DFT results

When the reaction In-O-H* + Hf(NMe2)4 → In-O-Hf(NMe2)3* + HNMe2 (next cycle's ligand exchange; following O-H* + InMe3 → O-InMe2* + CH4 and then O-InMe2* + H2O → O-InMe(OH)* + CH4 and then O-InMe(OH)* + H2O → O-In(OH)2* + CH4; the grafted In is bonded to one O and one OH of the surface) on α-cristobalite SiO<sub>2</sub>(101) terminated by 4.9 non-geminal single silanol groups per nm² (1.63 nm² surface cell) is calculated with ωB97M-V//r2SCAN+rVV10 (remark: r2SCAN+rVV10 missed its lab check on barriers; a barrierless path may exist; a lower path may exist), the activation energy from the adsorbed state is 0.62 eV, the ΔE‡ measured from the infinitely separated reactants is -1.75 eV, the reverse activation barrier measured from the adsorbed final state is 1.15 eV and the overall reaction barrier, maximum energy rise from any state to a subsequent state, including product desorption is 1.50 eV.
When the ligand transfer F* + BCl3 → Cl* + BFCl2, which hands Cl to the added Hf atom (originally bonded to 6 F) on HfF<sub>4</sub>(100) with one added HfF<sub>4</sub> unit (1.52 nm² surface cell) is calculated with ωB97M-V//r2SCAN+rVV10 (remark: r2SCAN+rVV10 missed its lab check on barriers; a higher saddle may lie on the way), the activation energy from the adsorbed state is 0.58 eV, the relative energy of the transition state, with the separated reactants as zero is -0.36 eV, the reverse reaction barrier with the products still adsorbed is 0.32 eV and the overall activation energy with desorption included, taken as the largest climb from any state to a later one is 0.58 eV.
When the etch step (*Ge)2(*GeH)SiF + HF(g) → (*Ge)2SiF2 + *GeH2 (HF breaking the Si-Ge dimer bond; Ge in place of three of the site's Si neighbours) on silicon (100)-(2×1) with a single hydrogen on each dimer atom (1.18 nm² surface cell) is calculated with rev-vdW-DF2//r2SCAN+rVV10 (remark: r2SCAN+rVV10 missed its lab check on barriers), the activation energy from the adsorbed state is 1.24 eV, the relative energy of the transition state, with the separated reactants as zero is 0.98 eV and the barrier height for the reverse reaction is 2.25 eV.
When the reaction N-H* + Mo(NMe2)4 → N-Mo(NMe2)3* + HNMe2 (Mo(NMe2)4 = tetrakis(dimethylamido)molybdenum) on amorphous Si<sub>3</sub>N<sub>4</sub> with 4.3×10¹⁴ cm⁻² NH<sub>2</sub> and 4.3×10¹⁴ cm⁻² NH (1.16 nm² supercell) is calculated with ωB97M-V//r2SCAN+rVV10 (remark: r2SCAN+rVV10 missed its lab check on barriers; its edge-sharing tetrahedra may be unusually reactive; one patch of a glass that a learned potential made; the adsorbed and transition states count from slightly different forms of the surface; the slab has a lower form), the activation barrier from the adsorbed state is 0.79 eV.
We ran RPBE//r2SCAN+rVV10 on the reaction O-H* + Si(nPr)(OMe)3 → O-Si(nPr)(OMe)2* + MeOH (first ligand exchange) on hydroxylated monoclinic HfO<sub>2</sub>(-111) surface with terminal and bridging OH densities of 2.3 and 2.3 nm⁻², respectively (1.31 nm² surface cell) (remark: r2SCAN+rVV10 missed its lab check on barriers; a lower path may exist) and found that its activation energy from the adsorbed state is 0.73 eV, its ΔE‡ measured from the infinitely separated reactants is 1.27 eV, its reverse activation barrier measured from the adsorbed final state is 1.29 eV and its overall reaction barrier, maximum energy rise from any state to a subsequent state, including product desorption is 1.27 eV.
We ran ωB97M-V//r2SCAN+rVV10 on the reaction Mo(CO)5* + H2 → Mo(CO)5(H2) (which leaves the surface) on a-Ta2O5 slab with 4.7 OH per nm² following Mo(CO)6 → Mo(CO)5(ads) + CO(g) (1.27 nm² cell) (remark: not checked against measurements; one patch of a glass that a learned potential made; the slab has a lower form) and found that its activation barrier from the adsorbed state is 0.72 eV, its transition-state level, with the zero of energy at the separated reactants is 0.55 eV, its reaction energy from the separated reactants to the adsorbed products is 0.07 eV, its E(separated products) − E(separated reactants) is 0.85 eV and its energy required to desorb the gaseous product is 0.78 eV.
We ran RPBE//r2SCAN+rVV10 on the reaction RuCpEt(CO)2 → Ru(C5H5)Et(CO)* + CO* (RuCpEt(CO)2 = dicarbonyl(cyclopentadienyl)(ethyl)ruthenium) on bare copper(111) (0.88 nm² supercell) (remark: r2SCAN+rVV10 missed its lab check on barriers) and found that its activation barrier from the adsorbed state is 1.47 eV and its transition-state level, with the zero of energy at the separated reactants is 1.94 eV.
We ran r2SCAN+rVV10 on the reaction H(g) + Cl* → HCl(g) (abstraction by a radical) at a surface C atom at a step's edge on otherwise H-covered 4H-SiC(0001) with bilayer steps (a neighbouring C bears H, 2.62 nm² cell) (remark: this method missed its lab check on barriers) and found that its activation energy from the adsorbed state is 0.04 eV, its ΔE‡ measured from the infinitely separated reactants is -0.05 eV, its reverse activation barrier measured from the adsorbed final state is 1.56 eV and its overall reaction barrier, maximum energy rise from any state to a subsequent state, including product desorption is 0.16 eV.
We ran optB88-vdW//r2SCAN+rVV10 on the reaction Ru(PhEt)(Et-chd·H)* + H2 → RuH(PhEt)* + Et-chd·H2 on amorphous Al2O3 with 7.2 OH per nm², carrying the product of O-H* + Ru(PhEt)(Et-chd) → O-Ru(PhEt)(Et-chd·H)* (1.11 nm² cell) (remark: not checked against measurements; a higher saddle may lie on the way; a lower path may exist; its electronic state is in doubt; one patch of a glass that a learned potential made; the slab has a lower form) and found that its activation barrier from the adsorbed state is 1.42 eV and its transition-state level, with the zero of energy at the separated reactants is 1.27 eV.
We ran rev-vdW-DF2//r2SCAN+rVV10 on the reaction AsH2C(CH3)3(g) → AsHC(CH3)3* + H* (dissociative adsorption; AsHC(CH3)3 goes to the Si atom and H to the Ge atom) at the two atoms of one dimer (bare Si and bare Ge) on clean Si(001)-2×1 (2.36 nm² cell) (remark: r2SCAN+rVV10 missed its lab check on barriers) and found that its activation energy from the adsorbed state is 0.70 eV, its ΔE‡ measured from the infinitely separated reactants is -0.67 eV and its reverse activation barrier E<sub>a</sub>(rev) is 1.20 eV.
When the reaction tBuCOOH → C5H9O2* + H* (by C-H scission; tBuCOOH = pivalic acid) on bare molybdenum(110) (1.12 nm² supercell) is calculated with optB88-vdW//r2SCAN+rVV10 (remark: r2SCAN+rVV10 missed its lab check on barriers), the activation barrier from the adsorbed state is 0.98 eV and the transition-state level, with the zero of energy at the separated reactants is -0.95 eV.
When the reaction SnH4(g) → SnH3* + H* (dissociative adsorption) at the two atoms of one dimer (bare Ge and bare Ge) on otherwise H-covered Ge(001) with a (2×1) reconstruction (2.56 nm² surface cell) is calculated with HSE06-D3(BJ)//r2SCAN+rVV10 with a ωB97M-V cluster correction (remark: r2SCAN+rVV10 missed its lab check on barriers), the activation energy from the adsorbed state is 0.37 eV, the ΔE‡ measured from the infinitely separated reactants is -0.27 eV, the reverse activation barrier E<sub>a</sub>(rev) is 1.90 eV and the overall reaction barrier, maximum energy rise from any state to a subsequent state is 0.37 eV.
When the reaction C5H7O2* + H2 → Hacac + H* at a full inhibitor layer of acetylacetone (enol) (bound by Hacac + OH* → C5H7O2* + H2O; 2.8 per nm²) on Cu<sub>2</sub>O(100) slab with 5.6 bridge-bonded OH per nm² (native Cu oxide model) (1.43 nm² supercell) is calculated with r2SCAN+rVV10 (remark: this method missed its lab check on layers' densities and losses; a higher saddle may lie on the way), the activation barrier from the adsorbed state is 1.02 eV and the transition-state level, with the zero of energy at the separated reactants is 0.98 eV.
When the reaction H* + H* → H2(g) (recombinative desorption) at neighbouring atoms of two dimers in one row (Si-H and Si-H) on otherwise clean 2×1-reconstructed Si<sub>0.75</sub>Ge<sub>0.25</sub>(001) (2.41 nm² surface cell) is calculated with r2SCAN+rVV10 (remark: this method missed its lab check on barriers; one random arrangement of the alloy), the activation energy is 2.01 eV and the reverse activation barrier measured from the adsorbed final state is 0.27 eV.
We ran HSE06-D3(BJ)//r2SCAN+rVV10 on the reaction N-AlMe2* + N2H4 → N-AlMe(NHNH2)* + CH4 (co-reactant's ligand exchange; following N-H* + AlMe3 → N-AlMe2* + CH4; the grafted Al is bonded to one N and one NH2 of the surface) on AlN(10-10), with one NH2 on each top Al and one H on each top N (0.93 nm² cell) (remark: r2SCAN+rVV10 missed its lab check on barriers; a higher saddle may lie on the way; the saddle covers only part of the step) and found that its activation energy from the adsorbed state is 2.21 eV, its ΔE‡ measured from the infinitely separated reactants is 1.69 eV, its reverse activation barrier measured from the adsorbed final state is 2.34 eV and its overall reaction barrier, maximum energy rise from any state to a subsequent state, including product desorption is 2.21 eV.
We ran RPBE//r2SCAN+rVV10 on the reaction H2 → H* + H* on bare tungsten(110) (1.13 nm² supercell) (remark: r2SCAN+rVV10 missed its lab check on barriers; the adsorbed molecule has a nearly broken bond) and found that its activation barrier from the adsorbed state is 0.04 eV.
When the reaction B (second layer) + Ge (top layer) → B (top layer) + Ge (second layer) (direct exchange between the top two layers; the two bonded atoms swap places directly, with no adatom or vacancy to help) on clean Ge(001)-(2×1) (2.56 nm² surface cell) is calculated with RPBE//r2SCAN+rVV10 (remark: not checked against measurements; a bare dimer is flat rather than buckled in some state), the activation energy is 1.86 eV and the reverse activation barrier E<sub>a</sub>(rev) is 1.53 eV.
We ran rev-vdW-DF2 on r2SCAN+rVV10 geometries on the reaction Si-Si + H2 → Si-H + H-Si of one molecule with one Si-Si bond in hydrogenated amorphous silicon, with 10% H (modelled as H12Si108) (at the bond with the lowest transition state found) (remark: barely checked against measurements; a learned potential made the glass; probably about 0.2 eV too low, to judge by coupled cluster on molecules) and found that its activation energy relative to the molecule's lowest-energy state next to the bond is 0.70 eV.
We ran rev-vdW-DF2//r2SCAN+rVV10 on the etch step *In + *OH + HCl(g) → *In-Cl + H2O(g) (HCl turning OH into H2O, with its Cl going to In; once the site has reacted with 1 HCl) on clean amorphous InGaZnO<sub>4</sub> surface (1.16 nm² surface cell) (remark: not checked against measurements; one patch of a glass that a learned potential made; the reference surface relaxed to a lower form) and found that its activation energy from the adsorbed state is 0.37 eV and its relative energy of the transition state, with the separated reactants as zero is -0.23 eV.